Simulation summary

RbF (Pm-3m)
functional: r²SCAN+rVV10
mass per unit volume: 4.64 g/cm³
E_hull (compound itself excluded from the hull): 30 meV per atom
E_coh per atom: 3.74 eV atom⁻¹
experimental value: RbF (Fm-3m): cohesive energy 3.55 eV per atom; RbF (NaCl structure, Fm-3m): density 3.844 g/cm³ (298 K, X-ray density, X-ray diffraction)

(S4)(PF6)2 (C2/m)
functional: r²SCAN+D4
mass per unit volume: 2.63 g/cm³
E_hull (compound itself excluded from the hull): 7 meV per atom

CaCePt2 (Fm-3m)
functional: GGA-PBE
mean atomic volume: 22.1 Å³ per atom

Ca3Pu2As3 (P6_3/mcm)
functional: GGA-PBE
maximum local magnetic moment: 5.39 Bohr magnetons
magnetic polarization J: 0.73 T
magnitude of the spin polarisation of the Fermi-level density of states: 90 %
magnetic energy difference ΔE = E_other − E_FM (lowest-energy other order): 12 meV per magnetic atom